Simulation summary

crystal; space group; case; functional; remark; result; expt.
Ir3 Li1; Imm2, No. 44; (100) surface plane, slab thickness = 5.3 Å; optB88-vdW; -; WF 4.2 eV; -
InGaAlAs3; Cm; (010) surface, 6.2 Å film; PET-OMat-S (machine-learned potential); -; surface energy σ 0.6 J/m2; -
Cd1 Mg1 O6 Zn4; Pmm2, No. 25; -; DFT (PBEsol); -; "a 3.274 Å; b lattice parameter 9.909 Å; c 4.616 Å"; -
Sb4S3Se3; P2/m; sheet, 3 layers; HSE06@PBE; -; IP 5.3 eV; -
SnGe3; P-4m2; neutral Sn-on-Ge antisite (next to 4 Ge), 32-atom cell; DFT-LDA; -; average DOS within approximately ±0.4 eV of the Fermi level 0.045 states/eV per atom; -
ZrTaC2; R-3m; neutral Ta-on-Zr antisite, 28-atom cell, from the pure elements; PET-OMAD-S (machine-learned potential); -; E_f 0.8 eV; -
Co1 Tc3; Pm-3m, No. 221; -; DFT (PBE); -; theoretical E_gap 0.0 eV; -
Ba2 Bi1 Ca1 N1; P4/mmm, No. 123; -; PET-OMAD-S (machine-learned potential); doubtful: the cell and its end members may not have kept one structure; mixing enthalpy with respect to Pm-3m Ba3NBi and Pm-3m Ca3NBi 50.25 meV atom⁻¹; -
ZrC; -; (001) film, about 9 Å thick, with Ti for the outermost Zr; DFT (PBE); -; "mean distance to the closest neighbouring atom 2.173 Å; thickness d from the bottommost to the topmost atom 6.847 Å; nearest-neighbour distance from a substitution site to the rest of the slab 2.085 Å"; -
C2 N4 Nb4 Ta1 V1; Cm, No. 8; -; AM05; doubtful: it includes the strain energy of another functional's geometry; ΔE_f -0.9 eV/atom; -
wurtzite HgSe; P63mc, No. 186; (11-20) surface plane, slab thickness = 10.9 Å; DFT (PBE); -; electron affinity (EA) 4.7 eV; -
H1 Si1; P-3m1, No. 164; free-standing 2D crystal, 2-layer slab; DFT-LDA; -; IP 5.2 eV; -
Ge1 Ru2 Si1; P21, No. 4; substitutional Co impurity at the Ru site (next to 3 Ge, 6 Ru and 4 Si), substitution level 1/16; DFT (PBE); -; "total spin magnetic moment of the cell 1 μB; largest atomic spin magnetic moment 0.810 μB"; -
chalcopyrite MgSnAs2; I-42d; (110) surface, 8.6 Å film; r2SCAN meta-GGA; -; theoretical E_gap 1.1 eV; -
GeSiO4; Pmn21; (100) surface, 4.2 Å film; HSE06@PBE; -; IP 8.6 eV; -
face-centered cubic Au; -; neutral monovacancy, 27-atom supercell, elemental reference states; PET-OMat-S (machine-learned potential); -; E_f 0.2 eV; Au (Fm-3m): vacancy formation energy = 0.94 eV (monovacancy formation enthalpy, quenching)